With DFT (r2SCAN), we obtain for Cs1 F1 Mg6 N4 Na2 P6 Th4 in I4/mmm, #139 a crystallographic density D$_x$ of 5.16 g/cm3, an energy relative to competing phases of 0 meV atom⁻¹ and a cohesive energy E$_c$ of 4.63 eV/atom. With hybrid DFT (HSE06), we obtain for H4Si3O4 in P21/c a theoretical E$_{gap}$ of 7.49 eV.